formula; symmetry; system; method; remark; result; experimental value
MgCdZnS3; No. 160; uniaxial [11-20] strain of +1%; GGA-PBEsol; without LO-TO splitting; maximum zone-center phonon frequency (no LO-TO splitting) 358 cm^-1; -
AlSbSe3; No. 12; lattice fixed to that of AlAsSe3; rVV10; without LO-TO splitting; maximum zone-center phonon frequency (no LO-TO splitting) 363 cm^-1; -
AgCu3Ga2; No. 156; -; r²SCAN; -; "density 8.700 g/cm³; average nearest-neighbor distance 2.588 angstrom; a 2.758 angstrom; c-axis lattice parameter 12.69 angstrom; average nearest-neighbor distance at the 12-coordinate Ga site 2.708 angstrom"; -
Al3As2Sb; No. 119; -; HSE; -; computed minimum direct energy gap 1.881 eV; -
SrMgAgSn2; No. 119; uniaxial [001] strain of +3%; r2SCAN+D3(BJ)+SOC; -; V/N 26.3 Å³ per atom; -
Ti3SSe3Te2; No. 156; -; r2SCAN+D3(BJ); -; formation energy per atom -1.19 eV per atom; -
Mg2Sc2MoWO8; No. 12; -; GGA-PBEsol; not the ground state; highest spin moment of any atom 0.962 Bohr magnetons; -
Mn4Zn3GaSi4; Amm2; -; HSE; -; "D(E) averaged from about 0.4 eV below to about 0.4 eV above EF 0.277 states/eV per atom; spin polarisation near the Fermi level -20.40 %; highest spin moment of any atom 3.850 Bohr magnetons"; -
nickel disilicide (NiSi2); No. 123; -; r2SCAN+SOC; -; D(E) averaged from about 0.2 eV below to about 0.2 eV above EF 0.348 states/eV per atom; -
CdHgSeTe; No. 6; uniaxial [001] strain of -0.8%; MACE-MPA-0 (machine-learned potential); -; V/N 33.6 Å³ per atom; -
BNbO4; No. 216; -; evGW@r2SCAN; -; computed electronic band gap 7.49 eV; -
Pb2P2Te5; No. 164; -; DFT-LDA; doubtful: the gap is so narrow that the bands may be crossed or inverted; computed minimum direct energy gap 0.150 eV; -
TaAu; Pmma; -; vdW-DF3-opt1; doubtful: it includes the strain energy of another functional's geometry; formation energy per atom -0.04 eV per atom; -
Hf2GaN; No. 194; uniaxial [1-100] strain of +0.5%; r²SCAN; -; lowest ω_opt(Γ) (< 0 if imaginary) 58.47 cm^-1; -
Pb7STe6; No. 166; -; r²SCAN; -; hole conductivity effective mass (directional harmonic mean) 0.141 m_e; -
ordered Hf0.5Ti0.5B2; No. 191; -; r²SCAN; -; ρλ product along [001] 29.47 10⁻¹⁶ Ω m²; -
ScAgCr2O8; No. 119; 5 GPa; M06; -; computed minimum direct energy gap 2.587 eV; -
fluorite-type cobalt disilicide; No. 225; biaxially strained by +2% in the (001) plane, cell otherwise fixed; r²SCAN; -; "average nearest-neighbor distance 2.332 angstrom; shortest Co nearest-neighbour distance 2.332 angstrom; maximum first-shell bond length around cobalt 2.332 angstrom"; -
β-gallium(III) oxide; -; biaxially strained by +1% in the (001) plane; HSE; -; computed electronic band gap 4.06 eV; unstrained Ga2O3 (β, C2/m): band gap 5.0 eV
Fr2LuAgBr6; Fm-3m; +1.5% uniaxial strain along [110]; r²SCAN; -; "density 5.652 g/cm³; average nearest-neighbor distance 2.994 angstrom; shortest Ag nearest-neighbour distance 2.844 angstrom; maximum first-shell bond length around silver 2.893 angstrom; average transverse strain -0.479 %"; -
ordered Mg0.5Zn1.5Pt; No. 191; -; PET-OMat-S (machine-learned potential); -; bulk modulus K 110 GPa; -
Ga4As2BiP; No. 82; -; GGA-PBEsol; -; "vt (polycrystal) 2.543 km/s; Debye temperature from elastic wave velocities 291.7 K"; -
Mg2SiGeSb4; No. 82; -; AM05; doubtful; conduction-band effective mass 0.37 m_e; -
Ta3CuZn2; No. 123; -; SCAN; -; computed electronic band gap 0.00 eV; -